Calculated properties

We ran PBEsol on HSE06 geometries on a W substitutional on Hf paired with a native O interstitial in monoclinic hafnia (charge -1, spin 1/2, about C1 symmetry, nucleus: O with 1 W at 1.96 Å and 3 Hf at 2.18 to 2.83 Å, 1.96 Å from the atom with the most spin) and found that its isotropic ¹⁷O hyperfine coupling a is -0.71 MHz, its axial ¹⁷O hyperfine coupling b (A∥ = a + 2b) is -6.03 MHz, its quadrupole coupling eQVzz/h of ¹⁷O is -3.25 MHz and its net spin on the atom (in its Voronoi cell) is 0.037 electrons.

When a C substitutional on O paired with a Si substitutional on Al in alpha-aluminum oxide [R-3c] (charge +2, spin 1/2, about C1 symmetry, nucleus: O with 1 Si at 1.78 Å and 3 Al at 1.86 to 2.13 Å, 2.63 Å from the atom with the most spin) is calculated with PBEsol on HSE06 geometries, the isotropic ¹⁷O hyperfine coupling a is -8.60 MHz, the axial ¹⁷O hyperfine coupling b (A∥ = a + 2b) is -5.12 MHz and the net spin on the atom (in its Voronoi cell) is 0.031 electrons.

We ran PBEsol on HSE06 geometries on a Ni substitutional on Zr in baddeleyite (zirconium dioxide) (charge -2, spin 1, about C1 symmetry, nucleus: O with 3 Zr at 2.11 to 2.22 Å and 1 Ni at 2.31 Å, 2.31 Å from the atom with the most spin) and found that its isotropic ¹⁷O hyperfine coupling a is -12.1 MHz, its axial ¹⁷O hyperfine coupling b (A∥ = a + 2b) is -3.29 MHz, its quadrupole coupling eQVzz/h of ¹⁷O is -0.85 MHz and its net spin on the atom (in its Voronoi cell) is 0.035 electrons.

When C on O's site next to La on Zr's site in HfZrO4 [Pc] (polar orthorhombic phase, Hf and Zr in alternate (001) planes, charge 0, spin 1/2, on the O site with 1 Hf and 2 Zr at a mean 2.11 Å, about C1 symmetry, nucleus: O with 1 C at 1.44 Å, 2 Hf at 2.28 to 2.37 Å and 2 Zr at 2.37 to 2.38 Å, 1.44 Å from the atom with the most spin) is calculated with DD-PBE0 on HSE06 geometries, the isotropic ¹⁷O hyperfine coupling a is -9.38 MHz, the axial ¹⁷O hyperfine coupling b (A∥ = a + 2b) is -15.3 MHz, the quadrupole coupling eQVzz/h of ¹⁷O is -6.89 MHz and the net spin on the atom (in its Voronoi cell) is 0.094 electrons.

We ran PBEsol on HSE06 geometries on a Ca substitutional on Ga paired with a missing O atom in beta-gallium(III) oxide (charge 0, spin 1/2, on the O site with 3 Ga at a mean 1.91 Å and the Ga site with 6 O at a mean 2.00 Å, about C1 symmetry, nucleus: O with 3 Ga at 1.85 to 1.97 Å, 3.28 Å from the atom with the most spin) (remark: this charge is never the stable one) and found that its isotropic ¹⁷O hyperfine coupling a is -17.2 MHz, its axial ¹⁷O hyperfine coupling b (A∥ = a + 2b) is -1.79 MHz, its quadrupole coupling eQVzz/h of ¹⁷O is 4.61 MHz and its net spin on the atom (in its Voronoi cell) is 0.023 electrons.